Simulation summary

Q: What does HSE06 on r²SCAN geometries give for an additional indium atom in the amorphous Y2O3 matrix (charge state q = +3, electron chemical potential at midgap, average over the cells' most stable sites) (remark: not checked against measurements; a learned potential made the glass)?
A: The incorporation energy relative to an isolated In atom is -2.41 eV.

Task: estimate the LAK on r²SCAN geometries result for a Zn atom (bonded to 4 O; 2.69 Å from the defect) at interstitial H (charge -1; as a hydroxyl; nearest metals Zn at 2.4 Å, In at 2.5 Å, Zn at 2.7 Å, In at 2.9 Å and In at 3.0 Å) in amorphous multicomponent oxide with In, Ga and Zn cations in a mole ratio of 2:1:2 (remark: such values missed their lab check; a learned potential made the glass; it may ionize in a larger cell; metals trap two of the electrons, and in HSE06 such forms are almost never as stable as charge +1).
Answer: electric quadrupole interaction constant C_Q(⁶⁷Zn) -20.3 MHz

Task: estimate the PBEsol ΔSCF on r²SCAN+rVV10 geometries result for a surface Ti atom (bonded to 8 Si, and to Cl of the adsorbate; 0.1 Å above the adsorbate-free surface's top heavy atom; one of 2 alike) beside intact adsorbed MoOCl4 on clean (001)-oriented C54 TiSi2 surface (at a coverage of 0.64/nm²) (remark: its lab check passed, but had no case like this; the thin slab distorts; the surface is metastable, as it has a lower form; partly dissociated, with a bond stretched by over 18%; its calibration, in a metal, may not carry over; at best metastable, as a reacted form is lower).
Answer: BE(Ti 2p3/2) relative to the Fermi edge with single-line experimental calibration 453.97 eV

Q: What does r²SCAN on r²SCAN+rVV10 geometries give for a free-standing (111) film of 6 cation layers cut from polar orthorhombic (Pca21) HfO2 (polar axis c, with 1 × (OH⁻ added on the positive face and H⁺ added on the negative face), doped with 2 La for Hf and 1 O vacancy per 45 Å² cell, dopants in the outermost cation layer at the polarization's positive face) (remark: not checked against measurements; sensitive to the arrangement of H)?
A: The change in vacuum-level discontinuity on dopant incorporation (surface with positive polarization charge minus surface with negative polarization charge) is -1.37 eV.

Task: estimate the PBEsol result for the band of the bend of OH bonded to two Hf (the 2nd highest in wavenumber of 3 such; 3 modes per cell) at the reacting site after the step O-H* + O-MoO2Cl* → (O)2MoO2* + HCl (earlier: MoO2Cl2 binds at O-H and loses Cl as HCl) on hydroxylated m-HfO2(001) (7.6 μ-OH per nm²) (1.1 nm² per periodic cell) (remark: not checked against measurements; the product may have lower forms; rough, from few k-points).
Answer: in-plane IR intensity per cell (x + y) 500 km/mol

Task: estimate the ωB97M-V/SMD//B3LYP-D4 with no outer waters and a literature proton hydration energy result for the aqueous-phase deprotonation step [Pd(C3H2O4)(H2O)2] → [Pd(C3H2O4)(OH)(H2O)]⁻ + H⁺ (ligand, in any protonation state: malonate) (remark: this method missed its lab check; the method's mean absolute error on like measurements is 4.1 log units).
Answer: acid dissociation constant (pKa) at 25 °C 4.2 and ΔG° of reaction at 25 °C 24.1 kJ/mol

Task: estimate the r²SCAN-D4//rev-vdW-DF2 result for the sublimation 1/2 Fe2(iPr-amd)4(s) → FeC16H34N4(g) (molecular solid, C2/c, 2 f.u. per primitive cell) (remark: the same calculation in rev-vdW-DF2 missed its lab check on differences between like compounds).
Answer: static-lattice sublimation energy 138.3 kJ/mol and ΔH_subl at 298 K (est., static energy less 2RT) 133.3 kJ/mol

Q: What does RPBE give for migration of the complex of substitutional Ti and a vacancy on Al sites along the Σ3 (112) symmetric tilt grain boundary about [1-10] in CsCl-structured IrAl (remark: not checked against measurements)?
A: The ΔE_seg (reference: same defect in bulk IrAl, negative = segregation favored) is 0.07 eV.

Q: What does r²SCAN+rVV10 give for a gain peak (mostly the antisymmetric deformation of CH3 bonded to N) in the infrared difference spectrum (after less before, reacting groups only, field normal to the surface, 20 cm-1 line width) of the step Ge-H* + Hf(NMe2)4 → Ge-Hf(NMe2)3* + HNMe2 on Ge(100)-(2×1), with one H on each dimer atom (1.3 nm² cell) (remark: not checked against measurements; the product may have lower forms)?
A: The integrated absorption intensity A gained per cell, as for one IR line of equal height is 3.7 km/mol.

Q: What does r²SCAN+rVV10 give for WCl5 on hydroxylated β-Ga2O3(010) with 5.8 nm⁻² terminal and 5.8 nm⁻² bridging OH (molecular adsorption, coverage 0.73 nm⁻²) (remark: a bond of the surface opens)?
A: The shortest Cl_ads–Ga_surf bond distance is 2.46 Å, the shortest W_ads–O_surf bond distance is 1.76 Å, the smallest H-acceptor separation among surface-donated O-H···Cl hydrogen bonds is 2.06 Å and the largest adsorption-induced change in W-Cl bond length is 0.300 Å.

Task: estimate the r²SCAN+rVV10 on rev-vdW-DF2 geometries result for an ordered monolayer of the carboxylic acid C13H23F3O2 (R-COOH → RCOO* + H*, R = 12,12,12-trifluorododecyl, H* on a surface anion) on pristine (110) surface of rutile SnO2 (3.11 molecules per square nanometre, with 2 in the computational cell) (remark: not checked against measurements; sensitive to the slab's thickness).
Answer: ΔE_rxn per molecule (vs uncoated surface + gas, negative if favourable) -3.60 eV

Q: What does RPBE at r²SCAN's lattice give for the As vacancy paired with a Be atom occupying a Ga lattice site in CuAu-I ordered InGaAs2 (In and Ga in alternate (001) planes (the real alloy is mostly random), charge 0, Cs symmetry, local vibrational mode: the 3rd highest of 3)?
A: The harmonic frequency calculated in the 64-atom host supercell with one k-point is 290 cm⁻¹.